At the HSE06 on r²SCAN geometries level, a Zn atom (bonded to 4 O; 2.71 Å from the defect) at an O vacancy (charge 0; the missing O was bonded to 3 In and 1 Zn; nearest metals In at 1.7 Å, In at 1.8 Å, In at 2.7 Å, Zn at 2.7 Å and In at 3.6 Å) in non-crystalline In–Ga–Zn oxide with [In]:[Ga]:[Zn] = 5:1:3 (remark: such values missed their lab check; a learned potential made the glass) shows a ⁶⁷Zn quadrupolar coupling constant C_Q of -30.0 MHz. According to r²SCAN, a Zn atom (bonded to 4 O; 3.30 Å from the defect) at an O vacancy (charge 0; the missing O was bonded to 1 In and 3 Zn; nearest metals Zn at 1.6 Å, In at 1.7 Å, Zn at 1.8 Å, Zn at 2.8 Å and Zn at 3.3 Å) in InGaZnO₄ in the amorphous phase (remark: such values missed their lab check; a learned potential made the glass; includes a lasting rearrangement of the glass) has a ⁶⁷Zn quadrupolar coupling constant C_Q of 29.5 MHz and an asymmetry ηQ of the quadrupole coupling tensor of 0.69. At the LAK on r²SCAN geometries level, a Zn atom (bonded to 4 O; 3.76 Å from the defect) at interstitial H (charge +1; as a hydroxyl; nearest metals Zn at 2.4 Å, Zn at 2.4 Å, Zn at 2.4 Å, In at 2.5 Å and In at 2.7 Å) in amorphous In-Zn-O with In:Zn = 1:3 (remark: such values missed their lab check; a learned potential made the glass) shows a ⁶⁷Zn quadrupolar coupling constant C_Q of -17.9 MHz. According to HSE06 on r²SCAN geometries, a Zn atom (bonded to 4 O; 3.41 Å from the defect) at an O vacancy holding two H (charge +2; as one H on metal and a hydroxyl; the missing O was bonded to 2 In and 1 Ga; nearest metals In at 2.1 Å, In at 2.4 Å, Ga at 2.4 Å, Ga at 3.2 Å and Zn at 3.5 Å) in non-crystalline In–Ga–Zn oxide with [In]:[Ga]:[Zn] = 3:1:2 (remark: such values missed their lab check; a learned potential made the glass) has a ⁶⁷Zn quadrupolar coupling constant C_Q of 27.7 MHz. According to HSE06 on r²SCAN geometries, a Zn atom (bonded to 4 O; 2.85 Å from the defect) at interstitial H (charge -1; as a hydroxyl; nearest metals Zn at 2.3 Å, Zn at 2.3 Å, In at 2.5 Å, Zn at 2.6 Å and Zn at 2.6 Å) in amorphous In-Zn oxide (In:Zn = 1:5) (remark: such values missed their lab check; a learned potential made the glass; it may ionize in a larger cell; metals trap two of the electrons, and in HSE06 such forms are almost never as stable as charge +1; includes a lasting rearrangement of the glass) has a ⁶⁷Zn quadrupolar coupling constant C_Q of -23.1 MHz. At the r²SCAN level, a Zn atom (bonded to 5 O at 2.03 to 2.13 Å) in non-crystalline In–Ga–Zn oxide with [In]:[Ga]:[Zn] = 4:2:3 (defect-free, quenched sample 2) (remark: such values missed their lab check; a learned potential made the glass) shows a ⁶⁷Zn quadrupolar coupling constant C_Q of 6.3 MHz and an asymmetry ηQ of the quadrupole coupling tensor of 0.87. According to HSE06 on r²SCAN geometries, a Zn atom (bonded to 4 O at 1.92 to 2.13 Å) in amorphous In-Ga-Zn oxide (In:Ga:Zn = 1:3:2) (defect-free, quenched sample 5) (remark: such values missed their lab check; a learned potential made the glass) has a ⁶⁷Zn quadrupolar coupling constant C_Q of 22.2 MHz. At the HSE06 on r²SCAN geometries level, a Zn atom (bonded to 4 O at 1.89 to 2.14 Å) in amorphous Ga-Zn-O with Ga:Zn = 1:2 (defect-free, quenched sample 1) (remark: such values missed their lab check; a learned potential made the glass) shows a ⁶⁷Zn quadrupolar coupling constant C_Q of 26.3 MHz. At the LAK on r²SCAN geometries level, a Zn atom (bonded to 3 O and 1 H; to 4 O without the defect; 1.72 Å from the defect) at an O vacancy holding one H (charge -1; as H on metal; the missing O was bonded to 2 Ga and 1 Zn; nearest metals Ga at 1.8 Å, Zn at 1.9 Å, Ga at 2.7 Å, Ga at 3.1 Å and Ga at 3.4 Å) in non-crystalline In–Ga–Zn oxide with [In]:[Ga]:[Zn] = 1:1:4 (remark: such values missed their lab check; a learned potential made the glass; it may ionize in a larger cell; metals trap two of the electrons, and in HSE06 such forms are almost never as stable as charge +1) shows a ⁶⁷Zn quadrupolar coupling constant C_Q of 20.5 MHz. At the HSE06 on r²SCAN geometries level, a Zn atom (bonded to 4 O; 2.66 Å from the defect) at interstitial H (charge -1; as a hydroxyl; nearest metals Zn at 2.4 Å, Zn at 2.4 Å, Zn at 2.6 Å, Zn at 2.7 Å and In at 2.7 Å) in amorphous In-Ga-Zn oxide (In:Ga:Zn = 1:3:6) (remark: such values missed their lab check; a learned potential made the glass; it may ionize in a larger cell; metals trap two of the electrons, and in HSE06 such forms are almost never as stable as charge +1) shows a ⁶⁷Zn quadrupolar coupling constant C_Q of 19.2 MHz. According to r²SCAN, a Zn atom (bonded to 4 O; 2.76 Å from the defect) at interstitial H (charge -1; as H on metal; nearest metals Zn at 1.6 Å, Zn at 1.7 Å, Zn at 2.4 Å, Zn at 2.8 Å and Ga at 3.5 Å) in amorphous Ga-Zn oxide (Ga:Zn = 2:1) (remark: such values missed their lab check; a learned potential made the glass; usually not the lowest form at this charge; includes a lasting rearrangement of the glass) has a ⁶⁷Zn quadrupolar coupling constant C_Q of -30.7 MHz and an asymmetry ηQ of the quadrupole coupling tensor of 0.81. At the LAK on r²SCAN geometries level, a Zn atom (bonded to 4 O; 3.12 Å from the defect) at interstitial H (charge -1; as H on metal; nearest metals In at 1.8 Å, Zn at 1.8 Å, In at 3.0 Å, Zn at 3.1 Å and Zn at 3.2 Å) in non-crystalline In–Ga–Zn oxide with [In]:[Ga]:[Zn] = 2:1:2 (remark: such values missed their lab check; a learned potential made the glass; usually not the lowest form at this charge) shows a ⁶⁷Zn quadrupolar coupling constant C_Q of 25.4 MHz. At the r²SCAN level, a Zn atom (bonded to 4 O; 3.44 Å from the defect) at interstitial H (charge -1; as a hydroxyl; nearest metals Zn at 2.2 Å, Zn at 2.4 Å, In at 2.6 Å, In at 2.6 Å and In at 2.7 Å) in amorphous In-Zn-O with In:Zn = 1:1 (remark: such values missed their lab check; a learned potential made the glass; metals trap two of the electrons, and in HSE06 such forms are almost never as stable as charge +1; includes a lasting rearrangement of the glass) shows a ⁶⁷Zn quadrupolar coupling constant C_Q of 16.0 MHz and an asymmetry ηQ of the quadrupole coupling tensor of 0.75. According to LAK on r²SCAN geometries, a Zn atom (bonded to 4 O; to 5 O without the defect; 2.27 Å from the defect) at an O vacancy (charge 0; the missing O was bonded to 1 In and 3 Zn; nearest metals In at 1.6 Å, Zn at 1.8 Å, Zn at 2.3 Å, Zn at 2.4 Å and Ga at 3.6 Å) in non-crystalline In–Ga–Zn oxide with [In]:[Ga]:[Zn] = 1:1:2 (remark: such values missed their lab check; a learned potential made the glass) has a ⁶⁷Zn quadrupolar coupling constant C_Q of 23.3 MHz. At the r²SCAN level, a Zn atom (bonded to 4 O; 3.00 Å from the defect) at interstitial H (charge -1; as H on metal; nearest metals Zn at 1.7 Å, In at 2.0 Å, In at 2.6 Å, Zn at 3.0 Å and Ga at 3.1 Å) in non-crystalline In–Ga–Zn oxide with [In]:[Ga]:[Zn] = 5:1:6 (remark: such values missed their lab check; a learned potential made the glass; usually not the lowest form at this charge) shows a ⁶⁷Zn quadrupolar coupling constant C_Q of -17.2 MHz and an asymmetry ηQ of the quadrupole coupling tensor of 0.86. According to r²SCAN, a Zn atom (neighbours O at 1.87, 1.87 and 2.04 Å; nearest metal Ga at 3.18 Å; 2.24 Å from the defect) at an O vacancy (charge +2; the missing O was bonded to 1 Ga and 3 Zn; nearest metals Zn at 2.2 Å, Zn at 2.4 Å, Ga at 2.7 Å, Zn at 2.9 Å and In at 3.5 Å) in amorphous In-Ga-Zn oxide (In:Ga:Zn = 1:2:1) (remark: such values missed their lab check; a learned potential made the glass) has a ⁶⁷Zn quadrupolar coupling constant C_Q of 46.1 MHz and an asymmetry ηQ of the quadrupole coupling tensor of 0.78.